DFT results

According to r²SCAN+rVV10, O/Ru(0001) with 15.9 O atoms nm⁻² adsorbed on the originally clean surface (0.76 nm² cell) (remark: from a provisional projection) has a mean O-Ru ICOHP (added O bonded to 3 Ru, in an hcp hollow) of -3.59 eV and a mean O-Ru bond order ICOBI (added O bonded to 3 Ru, in an hcp hollow) of 0.49.